DFT results

Crystal, System, Method, Remark, Result
adsorbate-free amorphous HfO2, "etch step CF4(g) → CF3 (on 1 O) + F (on 1 Hf) (CF4 breaking its C-F bond), periodic surface cell, 1.19 nm² in area", HSE06-D3(BJ)//r2SCAN+rVV10, not checked against measurements; one patch of a glass that a learned potential made, E_ads before reaction (negative = bound) -0.34 eV; ΔE_rxn (separated reactants → product) -2.02 eV
bare (0001)-oriented α-Al2O3 substrate, "reaction AlCl3 → AlCl2* + Cl* (dissociative adsorption), slab model with a 1.37 nm² lateral cell", rev-vdW-DF2//r2SCAN+rVV10, not checked against measurements, E_ads before reaction (negative = bound) -5.29 eV
"unpassivated, adsorbate-free Si(001) surface, 2×1", "reaction PH3(g) → PH2* + H* (dissociative adsorption; PH2 goes to the Si atom and H to the As atom) at the two atoms of one dimer (bare Si and bare As), slab model with a 2.36 nm² lateral cell", HSE06-D3(BJ)//r2SCAN+rVV10, not checked against measurements; its electronic state is in doubt; the adsorbed state is at another site, E_ads before reaction (negative = bound) -1.44 eV
low-cristobalite SiO2(101) carrying 4.9 single silanol (≡Si–OH) sites per nm², "etch step (*O)2SiF2 + NH3(g) → (*O)SiF2(NH2) + *OH (NH3 breaking the Si-O back bond; once the site has reacted with 1 HF), simulation box with 1.63 nm² in-plane area", HSE06-D3(BJ)//r2SCAN+rVV10, not checked against measurements, "adsorption energy E_ads before reaction (negative = exothermic) -0.69 eV; ΔE (separated reactants → product) 0.27 eV; reaction energy E_rxn of product formation at the best site located, referenced to infinitely separated reactants 0.13 eV"
Si(100)-(2×1):Cl with one Cl on each dimer atom, "etch step (*Si)2(*SiCl)GeCl + Cl2(g) → (*Si)(*SiCl)GeCl2 + *SiCl (Cl2 breaking the Ge-Si back bond; Ge in place of the reacting Si atom), periodic surface cell, 1.18 nm² in area", RPBE//r2SCAN+rVV10, not checked against measurements, E_ads before reaction (negative = bound) 0.11 eV; ΔE_rxn (separated reactants → product) 0.13 eV
a-InGaZnO4 with 6.9 OH/nm², "reaction O-SiH3* + H2O → O-SiH2(OH)* + H2 (co-reactant's ligand exchange; following O-H* + SiH3(NiPr2) → O-SiH3* + HNiPr2; the grafted Si is bonded to one O of the surface), slab model with a 1.16 nm² lateral cell", ωB97M-V//r2SCAN+rVV10, not checked against measurements; one patch of a glass that a learned potential made, "E_ads before reaction (negative = bound) -1.00 eV; energy change on going from the separated reactants to the separated products -1.21 eV; ΔE_rxn from the separated reactants to the separated products, at the most favourable site found -1.31 eV; E_rxn with the gaseous product still adsorbed, relative to the separated reactants -1.28 eV; ΔE_des of the gaseous product 0.07 eV"
"slab of Si0.5Ge0.5(100) with OH and H bonded to the Si and Ge atoms of each dimer, respectively, on alternating sides of the row", "etch step (*Ge)(*GeH)(*Si)Si(OH) + HF(g) → (*Ge)(*GeH)(*Si)SiF + H2O(g) (HF replacing OH), scission of the 1.66 Å bond at the Si center initially coordinated by one O (1.66 Å), one Si (2.36 Å) and two Ge (2.40, 2.47 Å), 1.22 nm² cell", r2SCAN+rVV10, not checked against measurements; one random arrangement of the alloy, adsorption energy E_ads before reaction (negative = exothermic) -0.70 eV; ΣE(isolated products) − ΣE(isolated reactants) -0.40 eV; energy of reaction from infinitely separated reactants to surface-bound products prior to desorption -0.75 eV; E_des of the gaseous product 0.35 eV
clean (111) surface of Rh, "reaction N2H4 → NH2* + NH2* (dissociative adsorption), slab model with a 0.99 nm² lateral cell", rev-vdW-DF2//r2SCAN+rVV10, not checked against measurements; its electronic state is in doubt; r2SCAN+rVV10's magnetism here may be an artefact, "E_ads before reaction (negative = bound) -1.55 eV; reaction energy ΔE, separated reactants → product -2.81 eV"
Si(001)-2×1 with H background coverage around the reaction site and one C surface atom at the nearest like site not bonded to that site, "reaction B2H6(g) → BH3* + BH3(g) (dissociative adsorption) at the two atoms of one dimer (bare Si and bare Si), slab model with a 2.36 nm² lateral cell", HSE06-D3(BJ)//r2SCAN+rVV10, not checked against measurements, E_ads before reaction (negative = bound) -0.36 eV; energy change on going from the separated reactants to the separated products -0.11 eV
"clean Si(001)-(2×1) with a single substitutional P in the top layer, at the nearest equivalent site not directly bonded to the reaction site", "reaction SiH3CH3(g) → SiH2CH3* + H* (dissociative adsorption) at the two atoms of one dimer (bare Si and bare Si), slab model with a 2.36 nm² lateral cell", r2SCAN+rVV10, not checked against measurements, "E_ads before reaction (negative = bound) -0.62 eV; reaction energy ΔE, separated reactants → product -2.39 eV"
fluorinated (111) facet of bixbyite In2O3 carrying 3.4 F per square nanometre, "ligand transfer F* + SiHCl(CH3)2 → Cl* + SiHF(CH3)2, which hands Cl to a top In atom (originally bonded to 3 O and 3 F), periodic surface cell, 1.78 nm² in area", HSE06-D3(BJ)//r2SCAN+rVV10, not checked against measurements, "E_ads before reaction (negative = bound) -0.56 eV; energy change of reaction, separated reactants to products after desorption -0.87 eV; energy change from the separated reactants to the products as adsorbed, desorption not included -1.49 eV; energy change on desorption of the gaseous product 0.62 eV"
"unpassivated, adsorbate-free Ge(001) surface, 2×1", "reaction SiH3Cl(g) → SiH2Cl* + H* (dissociative adsorption) at neighbouring atoms of two dimers in one row (bare Ge and bare Ge), slab model with a 2.56 nm² lateral cell", RPBE//r2SCAN+rVV10, not checked against measurements, "E_ads before reaction (negative = bound) 0.26 eV; reaction energy ΔE, separated reactants → product -0.59 eV"
"hydroxylated ZrO2 (monoclinic) (001), 7.5 bridging OH/nm^2", "reaction O-H* + SiMe3(NMe2) → O-SiMe3* + HNMe2 (first ligand exchange), slab model with a 1.07 nm² lateral cell", rev-vdW-DF2//r2SCAN+rVV10, not checked against measurements, "E_ads before reaction (negative = bound) -0.85 eV; energy change on going from the separated reactants to the separated products -0.94 eV; E_rxn with the gaseous product still adsorbed, relative to the separated reactants -1.31 eV; ΔE_des of the gaseous product 0.37 eV"
clean (110) surface of Mo, "reaction H2O → OH* + H* (dissociative adsorption), slab model with a 1.12 nm² lateral cell", rev-vdW-DF2//r2SCAN+rVV10, not checked against measurements, "E_ads before reaction (negative = bound) -0.68 eV; reaction energy ΔE, separated reactants → product -2.09 eV"
(100) face of β-ZrF4, "ligand transfer F* + BCl3 → Cl* + BFCl2, which hands Cl to a top Zr atom (originally bonded to 6 F; already with 2 Cl in place of as many F), periodic surface cell, 1.54 nm² in area", RPBE//r2SCAN+rVV10, not checked against measurements, "E_ads before reaction (negative = bound) 0.51 eV; energy change from the separated reactants to the products as adsorbed, desorption not included 1.36 eV"
AlF3 (amorphous), "ligand transfer F* + SiCl4 → Cl* + SiFCl3, which hands Cl to a top Al atom (originally bonded to 5 F), periodic surface cell, 1.39 nm² in area", RPBE//r2SCAN+rVV10, not checked against measurements; one site of one small amorphous model, "E_ads before reaction (negative = bound) 0.19 eV; energy change of reaction, separated reactants to products after desorption -0.14 eV; energy change from the separated reactants to the products as adsorbed, desorption not included 0.12 eV; energy change on desorption of the gaseous product -0.25 eV"